Crystal & Space group & Method & Enthalpy of formation [eV/atom] \\
\hline
Cu1 Ru1 Zn2 & No. 221 & MACE-MPA-0 (machine-learned potential) & -0.01 \\